{"compound": "MFM capacitor at V = 0 (film: Pca21 Hf0.5Zr0.5O2 (001), both electrodes: W (110))", "system": "8 cation planes thick, ordered alloy, bcc W strained to fit the film, abrupt single-domain model, polarization counted from cubic fluorite, with V in place of all the outermost cations and 1/2 O added for each outermost cation at its top interface, polarized away from the top interface, at the interface that the polarization points toward", "method": "r2SCAN+rVV10", "remark": "not checked against measurements", "areal density of contacts between oxygen in the film and tungsten in the electrode [per nm²]": 8.8, "shortest O(film)–W(electrode) distance [Å]": 2.02, "average contact length d_avg from oxygen in the film to tungsten in the electrode [Å]": 2.08, "areal density of contacts between zirconium in the film and tungsten in the electrode [per nm²]": 15.1, "shortest Zr(film)–W(electrode) distance [Å]": 2.83, "average contact length d_avg from zirconium in the film to tungsten in the electrode [Å]": 3.27}